Simulation summary

## CI3F3Si in C2/m, monoclinic
SevenNet-l3i5+D3(BJ) (machine-learned potential) results
remark: doubtful: it relaxed to a cell whose proportions differ from the given one's by over 8%; without LO-TO splitting
highest Γ-point phonon frequency: 1072 1/cm

## MgIn2SiSn2 in Ibam
DFT (PBEsol) results
remark: without LO-TO splitting
highest Γ-point phonon frequency: 227 1/cm

## Mg4ZnS5 in R3m, rhombohedral
DFT (PBEsol) results
remark: without LO-TO splitting
highest Γ-point phonon frequency: 411 1/cm

## ZrPo in P63/mmc, hexagonal
hybrid DFT (HSE06) results
remark: without LO-TO splitting
highest Γ-point phonon frequency: 178 1/cm

## MgLi3 in Pm-3m, on the lattice of MgGa3
DFT (PBEsol) results
remark: without LO-TO splitting
highest Γ-point phonon frequency: 397 1/cm

## C18H16N2O4 in P-1, triclinic, pressure: 3 GPa
r2SCAN+D3(BJ) results
remark: without LO-TO splitting
highest Γ-point phonon frequency: 3244 1/cm

## YBa2Ag3O6 in P4/mmm, tetragonal
MACE-MPA-0 (machine-learned potential) results
remark: without LO-TO splitting
highest Γ-point phonon frequency: 635 1/cm

## TaFeNi2 in Amm2, orthorhombic
EAM (force field) results
remark: without LO-TO splitting
highest Γ-point phonon frequency: 284 1/cm

## Zn2Cd3S3Te2 in R3m, rhombohedral
PET-OMAD-S (machine-learned potential) results
remark: without LO-TO splitting
highest Γ-point phonon frequency: 305 1/cm

## Ba3Mg2Cu2As4 in P-3m1, trigonal
SevenNet-l3i5 (machine-learned potential) results
remark: without LO-TO splitting
highest Γ-point phonon frequency: 219 1/cm

## C9H5N in P-1, triclinic, pressure: 0.5 GPa
r2SCAN+D3(BJ) results
remark: without LO-TO splitting
highest Γ-point phonon frequency: 3217 1/cm

## RuAg6Pd2 in Immm
PET-OMat-S (machine-learned potential) results
remark: without LO-TO splitting
highest Γ-point phonon frequency: 163 1/cm

## NbTi6Mo in P4/mmm, tetragonal
SevenNet-l3i5 (machine-learned potential) results
remark: without LO-TO splitting
highest Γ-point phonon frequency: 195 1/cm

## C8H16N2O8S2 in P-1, triclinic, pressure: 6 GPa
rVV10 results
remark: doubtful: the cell isn't fully relaxed; without LO-TO splitting
highest Γ-point phonon frequency: 3276 1/cm

## BaSrLiRuO6 in F-43m, cubic
hybrid DFT (HSE06) results
remark: without LO-TO splitting
highest Γ-point phonon frequency: 768 1/cm

## Mn5HgS4Se2 in P3m1, trigonal
SevenNet-0 (machine-learned potential) results
remark: without LO-TO splitting
highest Γ-point phonon frequency: 276 1/cm

## Ag3Rh3Ir6Al4 in Cm
MACE-MPA-0 (machine-learned potential) results
remark: without LO-TO splitting
highest Γ-point phonon frequency: 333 1/cm

## La3Li3Sb4 in I-43d
PET-OMat-S (machine-learned potential) results
remark: without LO-TO splitting
highest Γ-point phonon frequency: 392 1/cm

## RuPtGe2Si2 in R-3m
SevenNet-l3i5 (machine-learned potential) results
remark: without LO-TO splitting
highest Γ-point phonon frequency: 257 1/cm

## Y2Ni3SnGe4 in P-4m2
DFT (PBEsol) results
remark: without LO-TO splitting
highest Γ-point phonon frequency: 301 1/cm

## AuInO2 in R-3m, rhombohedral
DFT (r2SCAN) results
remark: without LO-TO splitting
highest Γ-point phonon frequency: 644 1/cm

## V3Hf4Ga in Pmmm, orthorhombic
rVV10 results
remark: doubtful; without LO-TO splitting
highest Γ-point phonon frequency: 215 1/cm

## MoCoGaC in P63mc, hexagonal
PET-OMat-S (machine-learned potential) results
remark: without LO-TO splitting
highest Γ-point phonon frequency: 593 1/cm

## Sr2IrCoSi2 in P-4m2
optB88-vdW results
remark: without LO-TO splitting
highest Γ-point phonon frequency: 399 1/cm

## FeNiCu2 in I-4m2, tetragonal
DFT-LDA results
remark: without LO-TO splitting
highest Γ-point phonon frequency: 291 1/cm

## Ta8Ru3Zn in P4/mmm
hybrid DFT (HSE06) results
remark: without LO-TO splitting
highest Γ-point phonon frequency: 217 1/cm

## V5IrSi2 in P-4m2
PET-OMat-S (machine-learned potential) results
remark: without LO-TO splitting
highest Γ-point phonon frequency: 382 1/cm

## B4P3As in I-42m, tetragonal, -1% uniaxial deformation along [001]
DFT (PBEsol) results
remark: without LO-TO splitting
highest Γ-point phonon frequency: 808 1/cm

## Nd2S2Te in I4/mmm, tetragonal
PET-OMat-S (machine-learned potential) results
remark: without LO-TO splitting
highest Γ-point phonon frequency: 311 1/cm

## Hf5In2N3 in R-3m, rhombohedral
PET-OMat-S (machine-learned potential) results
remark: without LO-TO splitting
highest Γ-point phonon frequency: 518 1/cm

## GeSi8C in R3m
PET-OMAD-S (machine-learned potential) results
remark: without LO-TO splitting
highest Γ-point phonon frequency: 731 1/cm

## TiIr2 in Cmcm
SevenNet-0 (machine-learned potential) results
remark: doubtful: it relaxed to a cell whose proportions differ from the given one's by over 8%; without LO-TO splitting
highest Γ-point phonon frequency: 217 1/cm